{"formula": "cubic Na₃ScO₃", "sg": "Pm3̄m", "xc": "DFT-r2SCAN", "magnetization M [μB/atom]": 0.00}
{"formula": "monoclinic NaCr₂O₅", "sg": "C2/c", "xc": "DFT-r2SCAN", "magnetization M [μB/atom]": 0.38}
{"formula": "GeAsTe", "sg": "P-3m1", "xc": "r²SCAN+D4", "magnetization M [μB/atom]": 0.00}
{"formula": "trigonal EuB₂O₃F₂", "sg": "P321", "xc": "r²SCAN+rVV10", "magnetization M [μB/atom]": 0.88}
{"formula": "MnO", "sg": "Cmc21", "xc": "DFT-HSE06", "magnetization M [μB/atom]": 0.00}
{"formula": "CdI2-type germanium diiodide", "xc": "rev-vdW-DF2", "magnetization M [μB/atom]": 0.00}
{"formula": "orthorhombic Na₃MoO₃N", "sg": "Pmn2₁", "xc": "DFT-PBE", "magnetization M [μB/atom]": 0.00}
{"formula": "Ca3GeN", "sg": "Pm-3m", "xc": "r²SCAN+rVV10", "magnetization M [μB/atom]": 0.11}
{"formula": "rutile-type zirconium dioxide", "xc": "DFT-r2SCAN", "magnetization M [μB/atom]": 0.00}
{"formula": "rhombohedral TlCdVO₄", "sg": "R3", "xc": "DFT-r2SCAN", "magnetization M [μB/atom]": 0.00}
{"formula": "Cs2LiFeF6", "sg": "P-3m1", "xc": "r²SCAN+U", "remark": "the magnetic order is undecided", "magnetization M [μB/atom]": 0.00}
{"formula": "monoclinic As₃PO₂S₃", "sg": "P2₁/m", "xc": "r²SCAN+D4", "magnetization M [μB/atom]": 0.00}
{"formula": "A15 Ti₃Pd", "xc": "DFT-r2SCAN", "remark": "the magnetic order is undecided", "magnetization M [μB/atom]": 0.13}
{"formula": "monoclinic fluorosulfuryl azide", "sg": "Cc", "xc": "r²SCAN+D4", "magnetization M [μB/atom]": 0.00}
{"formula": "monoclinic CsCuFe₂S₄", "sg": "Cm", "xc": "DFT-r2SCAN", "magnetization M [μB/atom]": 0.00}
{"formula": "K2NaCoCl6", "sg": "I4/m", "xc": "r²SCAN+rVV10", "magnetization M [μB/atom]": 0.00}